HSE06 run on L12 TaRh3 (#221), Li(Rh), on 1 of 24 sublattice sites finished: substitutional energy = 1.50 eV
r2SCAN+SOC run on BaZn2Ga6 (P4/mmm), Li substituting for Ga (10-fold site), 1 in 24 (remark: doubtful: it includes the strain energy of another functional's geometry) finished: substitutional energy = -0.94 eV
HSE06 run on copper germanium telluride (#9), Ga(Ge), on 1 of 6 sublattice sites finished: substitutional energy = -0.77 eV
r²SCAN run on NaCaVO4 (#63), Mo(V), on 1 of 4 sublattice sites finished: substitutional energy = 3.14 eV